Simulation summary

Q: What does r2SCAN give for an O atom (bonded to 2 In and 2 Zn; 3.39 Å from the defect) at an O vacancy holding two H (charge 0; as two H on metals; the missing O was bonded to 2 In, 1 Ga and 1 Zn; nearest metals Zn at 2.1 Å, Ga at 2.1 Å, In at 2.2 Å, In at 2.3 Å and In at 3.4 Å) in amorphous InGaZnO_x (In/Ga/Zn molar ratio 5/1/3) (remark: such values missed their lab check; a learned potential made the glass)?
A: The ¹⁷O NMR quadrupolar coupling parameter C_Q is -2.01 MHz and the quadrupolar asymmetry is 0.26.